Calculated properties

Calculations on an α-In₂Se₃-structured AlInSSe₂ monolayer ordered Se-Al-S-In-Se from its bottom face (polar form with its fourfold metal at the bottom, uniform polarization reversal at fixed lattice, starting from fourfold metal below and sixfold above, s = path length over all atoms) with r2SCAN+rVV10 (remark: not checked against measurements) yield an electrostatic potential step at s = 4.51 Å (vacuum above minus below) of 1.74 V.